Sb8Se3Te (space group P3m1) (-2.4% biaxial strain in the (0001) plane) was studied in r2SCAN, where its strain energy per atom equals 7.489 meV/atom and its average of the two in-plane principal stresses (tension taken as positive) equals -1.815 GPa.
MgNiO2 (space group #166) (+2.4% equibiaxial strain in (0001)) was studied in rigid-ion Morse (force field), where its strain energy per atom equals 11.56 meV/atom and its average of the two in-plane principal stresses (tension taken as positive) equals 7.931 GPa.
Within EAM (force field), Fe6Co5Ni (space group Pmmm) (+0.8% uniaxial strain along [010]) is found to have a strain energy per atom of 0.145 meV/atom and an applied uniaxial stress (σ > 0 for tension) of 0.520 GPa.
Within MACE-MPA-0+D3(BJ) (machine-learned potential), Mg7ZnO8 (space group P2/m) (+3% biaxial strain in the (010) plane, other dimensions held) is found to have a strain energy per atom of 19.85 meV/atom and an average of the two in-plane principal stresses (tension taken as positive) of 10.58 GPa.
Within SCAN, CuPt-ordered Ga0.5Al0.5As (+3% uniaxial strain parallel to [1-100]) is found to have a strain energy per atom of 7.136 meV/atom and an applied uniaxial stress (σ > 0 for tension) of 3.371 GPa.
Ba2SrTi3O9 (space group #6) (+1.6% (001) biaxial strain, out-of-plane dimension fixed) was studied in rigid-ion Morse (force field) (remark: doubtful), where its strain energy per atom equals 6.943 meV/atom and its average of the two in-plane principal stresses (tension taken as positive) equals 5.292 GPa.
SrAgSF (space group #129) (-3.6% uniaxial strain parallel to [001]) was studied in PBEsol+D3(BJ), where its strain energy per atom equals 3.990 meV/atom and its applied uniaxial stress (σ > 0 for tension) equals -1.987 GPa.
Mg3ZnO4 (space group Pmmm) (-1% uniaxial strain along [100]) was studied in PBEsol, where its strain energy per atom equals 0.924 meV/atom and its applied uniaxial stress (σ > 0 for tension) equals -2.934 GPa.
Zr2TiC (space group #194) (-0.8% equibiaxial strain in (0001)) was studied in PET-OMat-S (machine-learned potential), where its strain energy per atom equals 1.909 meV/atom and its average of the two in-plane principal stresses (tension taken as positive) equals -2.210 GPa.
Within PBEsol, RuNiSi2 (space group #4) (-1.2% equibiaxial strain in (001)) is found to have a strain energy per atom of 4.283 meV/atom and an average of the two in-plane principal stresses (tension taken as positive) of -4.747 GPa.
Nd2Li3Ag (space group #166) (under uniaxial strain of +3% in the [0001] direction, other dimensions fixed) was studied in PET-OMat-S (machine-learned potential), where its strain energy per atom equals 2.677 meV/atom and its applied uniaxial stress (σ > 0 for tension) equals 1.154 GPa.
VMnP (space group P4/nmm) (+3% biaxial strain in the (110) plane) was studied in MACE-MPA-0 (machine-learned potential), where its strain energy per atom equals 27.16 meV/atom and its average of the two in-plane principal stresses (tension taken as positive) equals 11.51 GPa.
Within LDA, Ba2ZrTiO6 (space group Pmm2) (+2% biaxial strain in the (001) plane) is found to have a strain energy per atom of 11.19 meV/atom and an average of the two in-plane principal stresses (tension taken as positive) of 6.723 GPa.
ordered Mg0.5Zn0.5O (space group #123) (-0.75% equibiaxial strain in (100)) was studied in PBE, where its strain energy per atom equals 1.274 meV/atom and its average of the two in-plane principal stresses (tension taken as positive) equals -2.496 GPa.
AlB3N4 (space group #215) (+4.5% uniaxial strain parallel to [111]) was studied in SevenNet-0 (machine-learned potential), where its strain energy per atom equals 22.59 meV/atom and its applied uniaxial stress (σ > 0 for tension) equals 22.29 GPa.
ZrPt3Si3Ge (space group #6) (-2% equibiaxial strain in (001)) was studied in PET-OMAD-S (machine-learned potential), where its strain energy per atom equals 9.855 meV/atom and its average of the two in-plane principal stresses (tension taken as positive) equals -5.025 GPa.